1. Sr2BiH2 in I4/mmm, No. 139: HSE (remark: without LO-TO splitting) highest-frequency Γ mode without LO–TO splitting 927 cm^-1
2. Ga5P2As3 in I-4m2, No. 119: r²SCAN (remark: without LO-TO splitting) highest-frequency Γ mode without LO–TO splitting 364 cm^-1
3. CdHg3ZnSe5 in Imm2, No. 44, 2 GPa: PET-OMAD-S (machine-learned potential) cell volume per atom 26.3 A^3/atom
4. Y3PdAg2 in P4/mmm, No. 123, 0.5 GPa: r²SCAN D(E) averaged from about 0.2 eV below to about 0.2 eV above EF 0.670 states/eV per atom
5. 4H-zinc(II) sulfide, -0.8% uniaxial deformation along [0001]: WC strain energy per atom 0.549 meV atom⁻¹, σ_uniaxial (tensile > 0) -1.117 GPa
6. Mo2BSi in P6_3/mmc, No. 194: GGA-PBEsol (remark: without LO-TO splitting) highest-frequency Γ mode without LO–TO splitting 631 cm^-1
7. Ti3Cu4 in I4/mmm, No. 139: r2SCAN+D3(BJ)-ATM net magnetization 0.06 μB/atom
8. BAlNAs in R3m, No. 160: PET-OMat-S (machine-learned potential) (remark: without LO-TO splitting) highest-frequency Γ mode without LO–TO splitting 976 cm^-1
9. LaNiAl4Ge2 in R-3m, No. 166, biaxial ε∥ = -1%, (0001) plane: HISS+SOC calculated band-gap energy 0.00 eV
10. NiTeSe in P3m1: HSE cell volume per atom 20.5 A^3/atom
11. In4N2PAs in P-42m: r²SCAN cell volume per atom 20.8 A^3/atom
12. ScSe2 in C2/m, No. 12: BEEF-vdW D(E) averaged from about 0.4 eV below to about 0.4 eV above EF 0.349 states/eV per atom
13. ScInPbCl6 in P312: PET-OMat-S (machine-learned potential) enthalpy of formation -1.72 eV/atom
14. W2S3Te in P3m1: rVV10 cell volume per atom 20.3 A^3/atom
15. Sc2BiO2 in I4/mmm, No. 139: TM D(E) averaged from about 0.2 eV below to about 0.2 eV above EF 0.114 states/eV per atom
16. Rb2VCl3F in Immm: SCAN+rVV10 (remark: not the ground state) net magnetization 0.43 μB/atom
17. KRuO3 in P4/mmm, No. 123: GGA-PBEsol out-of-plane (c-axis) ρλ product 7.619 10⁻¹⁶ Ω m²
18. YRe2Ga2C in P4/mmm: GGA-PBEsol (remark: without LO-TO splitting) highest-frequency Γ mode without LO–TO splitting 610 cm^-1
19. L12-ordered CrPt3, biaxial ε∥ = -0.75%, (001) plane: r²SCAN (remark: without LO-TO splitting) highest-frequency Γ mode without LO–TO splitting 215 cm^-1
20. strontium orthogermanate in Ama2, No. 40, biaxially strained by -3% in the (010) plane, cell otherwise fixed: r2SCAN0 calculated band-gap energy 6.18 eV
21. Cd2SSe in P-4m2, No. 115, biaxial ε∥ = +4.5%, (110) plane: evGW@r2SCAN calculated band-gap energy 1.57 eV
22. ScZrZn2 in Amm2: PET-OMAD-S (machine-learned potential) isotropic shear modulus μ (Hill approximation) 34.59 GPa, Hill Young's modulus EH 91.44 GPa, Hill-averaged Poisson ratio 0.322, aggregate compressional wave velocity VP 4.656 km/s, polycrystalline shear wave velocity 2.386 km/s, θD from elastic constants 302.3 K
23. InGa3N4 in Amm2, No. 38, biaxial ε∥ = +2%, (001) plane: GGA-PBEsol cell volume per atom 12.5 A^3/atom
24. AlB5P5As in Pm, No. 6, -1% uniaxial deformation along [010]: PET-OMat-S (machine-learned potential) (remark: without LO-TO splitting) highest-frequency Γ mode without LO–TO splitting 748 cm^-1